DFT results

Q: What does rev-vdW-DF2 give for Cl in place of one Zr atom 1.1 Å below the Si-terminated ZrSi2(021) surface (axes c < a < b, Cl relaxes off the site) (remark: metastable, as the impurity lies over 1 eV lower away from the site)?
A: The Cl–Zr NN distance is 2.62 Å.